DFT results

- Rb2TlTaS4 (I-4): r2SCAN+rVV10 energy offset between the first and second valence bands 0.86 eV
- KAgCeCl6 (P-31c): r2SCAN+rVV10 energy offset between the first and second valence bands 0.00 eV
- C10H6N2O4Se2 (P21/c): r2SCAN+rVV10 energy offset between the first and second valence bands 0.00 eV
- C6H14N4O4S (C2/c): r2SCAN+rVV10 energy offset between the first and second valence bands 0.00 eV
- BiTaW2O10 (Amm2): DFT (r2SCAN) energy offset between the first and second valence bands 0.98 eV
- C8H8N2Br2 (C2/m): r2SCAN+rVV10 energy offset between the first and second valence bands 0.02 eV
- Li2AgCuBr4 (Pmn21): r2SCAN+rVV10 energy offset between the first and second valence bands 0.00 eV
- Tl4Sm3DyS8 (R-3m): r2SCAN+rVV10 energy offset between the first and second valence bands 0.68 eV
- TlAg2AlSe4 (I-4): r2SCAN+rVV10 energy offset between the first and second valence bands 0.02 eV
- KTlZnCl6 (P312): r2SCAN+rVV10 energy offset between the first and second valence bands 0.00 eV
- tetragonal SrHfO3 (I4/mcm): DFT (r2SCAN) energy offset between the first and second valence bands 0.00 eV
- Sr2Nb2O7 (Cmc21): DFT (r2SCAN) energy offset between the first and second valence bands 0.00 eV